DFT results

Q: What does r2SCAN give for an additional Cl atom in a-TiN (one model cell, minimum-energy site, neighbouring Ti atoms at 2.34, 2.59, 2.66, 2.74 and 2.75 Å) (remark: a most stable site has a host atom moved to another place, and a lower one may have been missed; a learned potential made the glass)?
A: The Cl net atomic charge (Bader partitioning) is -0.79 e, the approximate partial atomic volume of chlorine is 15.9 Å3 and the maximum host-atom displacement (N atom) is 2.42 angstrom.

Q: What does r2SCAN on r2SCAN+rVV10 geometries give for a Cl atom (in Cl3Ti; bonded to Ti) of the adsorbed product of the step TiCl4 → TiCl3* + Cl* on clean β-Ga$_2$O$_3$(010) slab (surface coverage 0.73 nm⁻²) (remark: the surface is metastable, as it has a lower form; the product may have lower forms)?
A: The Cl Bader charge (ground state) is -0.50 e, the atoms-in-molecules (AIM) charge on Cl with the core vacancy present and its charge counted is 0.13 e and the Bader electron gain ΔN of the adsorbate in response to core ionization (overestimates the transferred charge) is 0.33.

Task: estimate the r2SCAN on r2SCAN+rVV10 geometries result for a Cl atom (bonded to Ti of the surface) of reacted SiMeCl3 (split into CH3Cl2Si (on Si and Ti) and Cl (on Ti)) on TiSi$_2$(001) (Strukturbericht C54, clean surface) (surface coverage 0.64 nm⁻²) (remark: the thin slab distorts; the surface is metastable, as it has a lower form; other products may be lower).
Answer: Cl Bader charge (ground state) -0.67 e, atoms-in-molecules (AIM) charge on Cl with the core vacancy present and its charge counted -0.04 e and Bader electron gain ΔN of the adsorbate in response to core ionization (overestimates the transferred charge) 0.45

Q: What does r2SCAN give for chlorine trapped by the tantalum vacancy in Ta$_2$C [P$\bar{3}$m1, trigonal] (Cl coordinated by 3 Ta and 3 C)?
A: The partial charge on chlorine from Bader analysis is -0.82 e and the volume of the Cl atom's Bader basin is 16.9 Å3.

Task: estimate the r2SCAN on r2SCAN+rVV10 geometries result for a Cl atom (bonded to Ta of the surface; one of 2 alike) of reacted GeCl4 (split into Cl2Ge (on Ta) and 2 × Cl (on Ta)) on bare cubic TaN(100), distorted (coverage 0.65 per nm²) (remark: the thin slab distorts; the surface is metastable, as it has a lower form; other products may be lower).
Answer: Cl Bader charge (ground state) -0.65 e, atoms-in-molecules (AIM) charge on Cl with the core vacancy present and its charge counted 0.00 e and Bader electron gain ΔN of the adsorbate in response to core ionization (overestimates the transferred charge) 0.48

Task: estimate the r2SCAN result for Ga on the Zr site next to Cl on the O site in monoclinic ZrO$_2$ [P2$_1$/c, monoclinic] (charge 0, on the O site with 3 Zr at 2.05 to 2.16 Å, atom: Cl with 1 Ga at 2.31 Å, 2 Zr at 2.49 to 2.53 Å and 7 O at 2.70 to 2.97 Å, part of the defect).
Answer: net Bader charge on Cl in the ground state -0.67 e

Q: What does r2SCAN on r2SCAN+rVV10 geometries give for a Cl atom (in Cl5Si2; bonded to Si; one of 5 alike) of the adsorbed product of the step Si-H* + Si2Cl6 → Si-Si(SiCl3)Cl2* + HCl (SiCl3 = trichlorosilyl) on Si0.5Ge0.5(100)-(2×1), with one H on each dimer atom (coverage 0.82 per nm²) (remark: one random arrangement of the alloy; the product may have lower forms)?
A: The Cl Bader charge (ground state) is -0.73 e, the atoms-in-molecules (AIM) charge on Cl with the core vacancy present and its charge counted is 0.02 e, the Bader electron gain ΔN of the adsorbate in response to core ionization (overestimates the transferred charge) is 0.29 and the spread of initial-state Cl 2p3/2 binding-energy shifts over like sites (maximum minus minimum) is 0.12 eV.

Task: estimate the r2SCAN on r2SCAN+rVV10 geometries result for a Cl atom (bonded to Mo, and to Si of the surface) of intact adsorbed MoO2Cl2 on pristine p(2×2)-reconstructed Si(100) with buckled dimers (surface coverage 0.85 nm⁻²) (remark: at best metastable, as a reacted form is lower).
Answer: Cl Bader charge (ground state) -0.68 e, atoms-in-molecules (AIM) charge on Cl with the core vacancy present and its charge counted -0.06 e and Bader electron gain ΔN of the adsorbate in response to core ionization (overestimates the transferred charge) 0.34

Q: What does r2SCAN on r2SCAN+rVV10 geometries give for a Cl atom (bonded to Al, and to Al of the surface; Cl-Al 2.39 Å, Cl-surface Al 2.24 Å) of intact adsorbed AlCl3 on (0001) surface of AlN with three fluorine atoms for every four outermost aluminum atoms (surface coverage 1.00 nm⁻²) (remark: the slab has an unscreened polarization field; partly dissociated, with a bond stretched by over 18%; at best metastable, as a reacted form is lower; a bond of the surface opens)?
A: The Cl Bader charge (ground state) is -0.79 e, the atoms-in-molecules (AIM) charge on Cl with the core vacancy present and its charge counted is -0.02 e and the Bader electron gain ΔN of the adsorbate in response to core ionization (overestimates the transferred charge) is 0.17.

Q: What does r2SCAN on r2SCAN+rVV10 geometries give for a Cl atom (bonded to Si, and to Ni of the surface) of intact adsorbed SiCl2 on bare NiSi(010), in the setting Pnma, whose b is the shortest axis (coverage 0.89 per nm²) (remark: the thin slab distorts; the surface is metastable, as it has a lower form; at best metastable, as a reacted form is lower)?
A: The Cl Bader charge (ground state) is -0.71 e, the atoms-in-molecules (AIM) charge on Cl with the core vacancy present and its charge counted is -0.09 e and the Bader electron gain ΔN of the adsorbate in response to core ionization (overestimates the transferred charge) is 0.80.

Q: What does r2SCAN on r2SCAN+rVV10 geometries give for a Cl atom (bonded to P; one of 3 alike) of intact adsorbed PCl3 on bare CoSi2(111), ending in a Si-Co-Si trilayer (coverage 0.91 per nm²) (remark: at best metastable, as a reacted form is lower)?
A: The Cl Bader charge (ground state) is -0.54 e, the atoms-in-molecules (AIM) charge on Cl with the core vacancy present and its charge counted is 0.02 e and the Bader electron gain ΔN of the adsorbate in response to core ionization (overestimates the transferred charge) is 0.67.

Task: estimate the r2SCAN on r2SCAN+rVV10 geometries result for a Cl atom (bonded to N of the surface) of reacted Cl2 (split into Cl (on N) and Cl (on Ga)) on bare GaN (10$\bar{1}$0) substrate (surface coverage 1.01 nm⁻²) (remark: other products may be lower; less sure, as electrons probably drifted into a level that the hole pulls down).
Answer: atoms-in-molecules (AIM) charge on Cl with the core vacancy present and its charge counted 0.34 e and Bader electron gain ΔN of the adsorbate in response to core ionization (overestimates the transferred charge) 0.55

Task: estimate the r2SCAN on r2SCAN+rVV10 geometries result for a Cl atom (bonded to Cl) of intact adsorbed Cl2 on F/a-HfO$_2$ at 6.7 F atoms nm⁻² (surface coverage 0.84 nm⁻²) (remark: one small patch, and a learned potential made the glass; the surface is metastable, as it has a lower form).
Answer: Cl Bader charge (ground state) -0.04 e

Q: What does r2SCAN on r2SCAN+rVV10 geometries give for a Cl atom (bonded to Cl, and to Al of the surface) of intact adsorbed Cl2 on F/a-Al$_2$O$_3$ at 7.2 F atoms nm⁻² (surface coverage 0.90 nm⁻²) (remark: one small patch, and a learned potential made the glass; the surface is metastable, as it has a lower form)?
A: The Cl Bader charge (ground state) is -0.10 e.

Task: estimate the r2SCAN result for Ti on the Mo site next to Cl on the S site in 2H-MoS$_2$ [P6$_3$/mmc, hexagonal] (2H polytype, at the measured lattice, charge -1, atom: Cl with 1 Ti at 2.47 Å, 2 Mo at 2.47 Å and 2 S at 3.12 to 3.18 Å, part of the defect).
Answer: net Bader charge on Cl in the ground state -0.55 e

Q: What does r2SCAN give for an additional Cl atom in a-Ru$_{70}$Ta$_{30}$ (in one cell, at the highest saddle of the easiest endless path, with nearby atoms Ru 2.29, Ru 2.37, Ta 2.38, Ta 2.42, Ru 2.48, Ru 2.68, Ta 3.01 Å away) (remark: a learned potential made the glass)?
A: The Cl net atomic charge (Bader partitioning) is -0.78 e, the approximate partial atomic volume of chlorine is 16.7 Å3 and the maximum host-atom displacement (Ru atom) is 0.77 angstrom.